Computed values

According to r2SCAN, a neutral vacant aluminum site (Va(Al)) in YSc3Al2N6 (yttrium scandium aluminum nitride) (space group P2/m) (24-atom simulation cell) has a calculated max. energy gap near EF of 0.495 eV and a calculated E_gap (HOMO-LUMO) of 0.000 eV.
According to r2SCAN, the (110) surface of Ta-V-Fe compound Ta2VFe (space group P4/mmm) (d_slab = 6.5 Å) has a magnetic moment per atom of 0.64 Bohr magnetons per atom.
At the r2SCAN level, a gold-on-silicon substitution (Au(Si)) in orthorhombic magnesium silicon nitride (space group Pna21) (25% Au doping) (remark: doubtful: the cells may differ in a second way, such as a distortion that only some of them made, so their differences needn't come from the stated change) shows a doped-site bond distance d_avg, averaged over the 4 nearest neighbours of 2.126 angstrom.
According to HSE06, Pb substituting for Sn in Sr4SnO6 (space group R-3c) (1 in 4) has a calculated max. energy gap near EF of 4.191 eV and a calculated E_gap (HOMO-LUMO) of 4.191 eV.